1. LaNi2As2 [P4/nmm], -2.4% biaxial strain in the (001) plane: DFT-PBE D(E) averaged from about 0.2 eV below to about 0.2 eV above EF 0.482 states/eV per atom, strain energy 10.34 meV per atom, half-trace of the in-plane stress tensor (compression negative) -3.898 GPa
2. Zr₂Pd₃AlCl₂ (zirconium palladium aluminum chloride) [I4̄m2, No. 119]: r2SCAN+D3(BJ)-ATM D(E) averaged from about 0.2 eV below to about 0.2 eV above EF 0.466 states/eV per atom
3. Zn-Ga compound ZnGa₂ [P4/mmm, No. 123]: WC (remark: doubtful) D(E) averaged from about 0.2 eV below to about 0.2 eV above EF 0.304 states/eV per atom, Fermi velocity averaged over the Fermi surface 12.94 10⁵ m/s
4. Rh-Cu-Al compound RhCuAl₄ [P4/mmm, No. 123], external pressure of 3 GPa: DFT-PBEsol D(E) averaged from about 0.2 eV below to about 0.2 eV above EF 0.456 states/eV per atom
5. Si5Ge2Sn3 [Cm], +1% biaxial strain in the (001) plane: DFT (LDA) (remark: doubtful: the k-mesh, or the interpolation on it, may be too coarse) D(E) averaged from about 0.2 eV below to about 0.2 eV above EF 0.054 states/eV per atom
6. Ru2C3 [P63/mmc]: DFT-PBE D(E) averaged from about 0.2 eV below to about 0.2 eV above EF 0.595 states/eV per atom
7. B2 C1 Ni2 Y1 [I4/mmm, No. 139], ε_biax = -1% in the (001) plane: DFT-PBEsol D(E) averaged from about 0.2 eV below to about 0.2 eV above EF 0.504 states/eV per atom
8. Mo1 O6 Se1 [P4/mmm, No. 123], lattice fixed to that of WMoO₆: DFT-r2SCAN D(E) averaged from about 0.2 eV below to about 0.2 eV above EF 0.534 states/eV per atom
9. Mn-Fe-Co compound MnFe₂Co₂ [Imm2, No. 44], uniaxial strain ∥ [100]: -2%: DFT-PBEsol (remark: doubtful) D(E) averaged from about 0.2 eV below to about 0.2 eV above EF 1.550 states/eV per atom, near-EF spin polarization 2.91 %, maximum spin magnetic moment on a single atom 1.393 μB, strain energy 3.501 meV per atom, uniaxial stress (tension positive) -6.401 GPa
10. CuAu-type NaBi: optB88-vdW D(E) averaged from about 0.2 eV below to about 0.2 eV above EF 0.404 states/eV per atom, Fermi velocity averaged over the Fermi surface 10.18 10⁵ m/s
11. Mn-Co-Ni compound MnCo₄Ni₃ [P4̄m2, No. 115], uniaxial strain ∥ [001]: -1%: DFT-PBEsol D(E) averaged from about 0.2 eV below to about 0.2 eV above EF 1.092 states/eV per atom, near-EF spin polarization -42.01 %, maximum spin magnetic moment on a single atom 2.912 μB
12. rock salt AgF [Fm3̄m, No. 225]: DFT (LDA) (remark: doubtful) D(E) averaged from about 0.2 eV below to about 0.2 eV above EF 0.257 states/eV per atom